X2-Y2SiO5 (C2/c), As on Si's site, in the growth that favours it most by r2SCAN with HSE06 band edges → formation energy with Fermi level at valence band top (charge +1) -2.65 eV, formation energy with Fermi level at valence band top (charge 0) 1.82 eV, formation energy with Fermi level at valence band top (charge -1) 5.45 eV, formation energy with Fermi level at valence band top (charge -2) 11.08 eV, formation energy with Fermi level at valence band top (charge -3) 15.97 eV
(010) Be2 Te3 Zn1 surface (Cc), outermost layer ZnBeTe, subsurface Te, from the bulk band edges by r2SCAN meta-GGA → ionization potential 5.4 eV
(001) C<sub>12</sub>H<sub>8</sub>Ag<sub>2</sub>FeN<sub>8</sub> surface (C2/c), outermost layer a half layer of Ag, subsurface CH by r2SCAN+rVV10 → surface energy 0.3 J/m²
(12-1) Ca2 Mn1 O6 Ta1 surface (P2<sub>1</sub>/m), outermost layer a half layer of O, subsurface a half layer of O and 2 O by r2SCAN+U → outer atoms move out from slab middle (O) -0.18 Å
Li<sub>2</sub>Pt(OH)<sub>6</sub> (lithium hexahydroxoplatinate(IV)) (P-3) by r2SCAN+rVV10 → layer thickness between outermost nuclei 3.61 Å, layer strain when freed -0.7 %, layer spacing in the crystal 4.45 Å, shortest contact between layers 1.86 Å
Ba2 S4 Ti1 (Pnma), interstitial Ti (Ti<sub>i</sub>), growth conditions giving the lowest defect formation energy by r2SCAN+rVV10 with HSE06 band edges (remark: From another starting structure this defect rearranged the whole cell, so a lower form exists, its energies are upper limits, and its levels may be wrong) → formation energy with Fermi level at valence band top (charge -2) 9.73 eV
MgMo<sub>2</sub>O<sub>7</sub> (magnesium dimolybdate) (P2<sub>1</sub>/c), (11-2)-oriented surface, outermost layer O (out of 3 O), subsurface O (out of MoO<sub>2</sub>), a half layer of O, O, MoO (out of MoO<sub>2</sub>), MoO, 2 O (out of 3 O) and MgO by r2SCAN meta-GGA → calculated gap at face 3.36 eV
(01-12) F6 Ir1 Mg1 surface (R-3), outermost layer a half layer of F, subsurface 2 F and MgIr by r2SCAN meta-GGA → surface energy 0.4 J/m²
CrCoP (Pnma) by r2SCAN meta-GGA → volume 11 Å³ per atom
Gd<sub>0.5</sub>Ho<sub>0.5</sub>TaO<sub>4</sub> (P2/c), random-alloy phase by r2SCAN meta-GGA → mean nearest neighbour distances (Gd–O) 2.40 Å, mean nearest neighbour distances (Ho–O) 2.36 Å
(10-12) Cd2 Sb2 Sr1 surface (P-3m1), outermost layer Sb, subsurface Cd, from the bulk band edges by r2SCAN+rVV10 → ionization potential 4.3 eV
Ba2LaIrO6 (P42/m) by r2SCAN meta-GGA → volume 16 Å³ per atom
(001) Ca2 F1 Sb1 surface (Cmce), outermost layer a half layer of Ca, subsurface F, from the bulk band edges by r2SCAN+rVV10 → ionization potential 2.0 eV
BaAl(BO<sub>3</sub>)F<sub>2</sub> (BABF) (P-62c), Eu incorporated on the Ba sublattice (Eu<sub>Ba</sub>) by r2SCAN with HSE06 band edges (remark: further charges may be stable) → transition level above valence band (+1/0) 2.82 eV, transition level below conduction band (+1/0) 5.48 eV, transition level above valence band (0/-2) 8.01 eV, transition level below conduction band (0/-2) 0.29 eV
Al1 B3 Ba3 O9 (R-3), Al-on-B antisite (Al<sub>B</sub>), growth conditions giving the lowest defect formation energy by r2SCAN with HSE06 band edges (remark: further charges may be stable) → formation energy with Fermi level in mid gap 1.19 eV
Cu1 Ga1 O3 S1 Sr2 (P4/nmm), F incorporated on the S sublattice (F<sub>S</sub>), growth conditions giving the lowest defect formation energy by r2SCAN with HSE06 band edges (remark: further charges may be stable) → formation energy with Fermi level at valence band top (charge +1) 0.91 eV, formation energy with Fermi level at valence band top (charge 0) 2.14 eV, formation energy with Fermi level at valence band top (charge -1) 3.20 eV